DFT results

Task: estimate the HSE result for a Hᵢ center in zincblende zinc selenide in F4̄3m, #216 (defect charge of +1) (remark: its small supercell probably lowers the symmetry; rough, as an atom is too loosely held to be harmonic).
Answer: H self-force constant along the softest principal axis 0.5 eV/Å², intermediate principal on-site spring constant k_mid of hydrogen 0.5 eV/Å² and H self-force constant along the stiffest principal axis 21.1 eV/Å²